Calculated properties

a-Al$_{2}$O$_{3}$ with a surface OH coverage of 7.2 per nm², reaction O-[C4H12NSi]* + AlMe2(OiPr) → O-AlMe(OiPr)* + [C4H12NSi]Me (AlMe2(OiPr) = isopropoxodimethylaluminium) at a full inhibitor layer of bis(dimethylamino)dimethylsilane (bound by SiMe2(NMe2)2 + H* → SiC4H12N* + C2H7N; 1.8 per nm²), less one molecule per cell,, 1.11 nm² cell by HSE06-D3(BJ)//r2SCAN+rVV10 (remark: not checked against measurements; from a constrained structure, not a true saddle; one patch of a glass that a learned potential made; other bonds change too; the slab has a lower form) → transition-state energy relative to the separated reactants -0.80 eV, ΔE‡ (from the adsorbed state) 1.74 eV
epsilon1-Cu3Ge (Pmmn), with the a axis shorter than b by RPBE (remark: not checked against measurements) → Sharvin conductance per unit area through the (001) plane 0.657 ×10¹⁵ S/m², Sharvin conductance per unit area through the (100) plane 0.772 ×10¹⁵ S/m², Sharvin conductance per unit area through the (010) plane 0.767 ×10¹⁵ S/m², Sharvin conductance per unit area through the (110) plane 0.791 ×10¹⁵ S/m², Sharvin conductance per unit area through the (101) plane 0.746 ×10¹⁵ S/m², Sharvin conductance per unit area through the (011) plane 0.700 ×10¹⁵ S/m²